Computed values

## Bi2WO6 in Pca21, at 300 K
DFT-r2SCAN results
median group velocity of heat-carrying phonons along the direction of lowest thermal conductivity: 1.6 km/s
median lifetime of heat-carrying phonons along the direction of lowest thermal conductivity: 7.9 ps

## GdKTe4 in P4/nbm, temperature: 300 K
r2SCAN+rVV10 results
median group velocity of heat-carrying phonons along the direction of lowest thermal conductivity: 1.0 km/s
median lifetime of heat-carrying phonons along the direction of lowest thermal conductivity: 19 ps

## MnF4 in I41/a, temperature: 600 K
r2SCAN+U results
median group velocity of heat-carrying phonons along the direction of lowest thermal conductivity: 1.7 km/s
median lifetime of heat-carrying phonons along the direction of lowest thermal conductivity: 4.8 ps

## BaSnTeO6 in P-31c, at 600 K
DFT-r2SCAN results
median v_g (heat carriers, highest-κ direction): 2.0 km/s
median phonon lifetime (heat-carrying modes, κ_max direction): 5.4 ps

## ordered SnSe1.5S0.5 in Pm, temperature: 300 K
r2SCAN+rVV10 results
median v_g (heat carriers, highest-κ direction): 2.2 km/s
median phonon lifetime (heat-carrying modes, κ_max direction): 12 ps

## Al3AgAs2Se2 in P-4m2, temperature: 300 K
DFT-r2SCAN results
median group velocity of heat-carrying phonons along the direction of lowest thermal conductivity: 2.0 km/s
median lifetime of heat-carrying phonons along the direction of lowest thermal conductivity: 32 ps

## InTe in R3m, temperature: 600 K
r2SCAN+rVV10 results
median group velocity of heat-carrying phonons along the direction of lowest thermal conductivity: 0.80 km/s
median lifetime of heat-carrying phonons along the direction of lowest thermal conductivity: 35 ps

## W2CrTe2Se4 in Pc, temperature: 600 K
r2SCAN+rVV10 results
median v_g (heat carriers, highest-κ direction): 2.1 km/s
median phonon lifetime (heat-carrying modes, κ_max direction): 19 ps

## Rb2W3O12Te in P31c, temperature: 300 K
DFT-r2SCAN results
median group velocity of heat-carrying phonons along the direction of lowest thermal conductivity: 1.1 km/s
median lifetime of heat-carrying phonons along the direction of lowest thermal conductivity: 5.5 ps

## SnCrSe3 in P21/m, temperature: 600 K
r2SCAN+rVV10 results
median group velocity of heat-carrying phonons along the direction of lowest thermal conductivity: 1.4 km/s
median lifetime of heat-carrying phonons along the direction of lowest thermal conductivity: 54 ps

## KInTe2O6 in Pnma, temperature: 300 K
DFT-r2SCAN results
median group velocity of heat-carrying phonons along the direction of lowest thermal conductivity: 1.4 km/s
median lifetime of heat-carrying phonons along the direction of lowest thermal conductivity: 11 ps

## BiSrO2Cl in Cmcm, temperature: 300 K
DFT-r2SCAN results
median v_g (heat carriers, highest-κ direction): 2.0 km/s
median phonon lifetime (heat-carrying modes, κ_max direction): 6.4 ps

## hexagonal ZnIn2S4 in P-3m1, at 300 K
r2SCAN+rVV10 results
median group velocity of heat-carrying phonons along the direction of lowest thermal conductivity: 1.7 km/s
median lifetime of heat-carrying phonons along the direction of lowest thermal conductivity: 54 ps

## BaSbO2Cl in Cmcm, temperature: 300 K
DFT-r2SCAN results
median v_g (heat carriers, highest-κ direction): 2.3 km/s
median phonon lifetime (heat-carrying modes, κ_max direction): 8.7 ps

## AlGeTe in R-3m, at 600 K
r2SCAN+rVV10 results
median v_g (heat carriers, highest-κ direction): 1.6 km/s
median phonon lifetime (heat-carrying modes, κ_max direction): 21 ps

## GeO in Pca21, temperature: 300 K
r2SCAN+rVV10 results
median group velocity of heat-carrying phonons along the direction of lowest thermal conductivity: 1.4 km/s
median lifetime of heat-carrying phonons along the direction of lowest thermal conductivity: 57 ps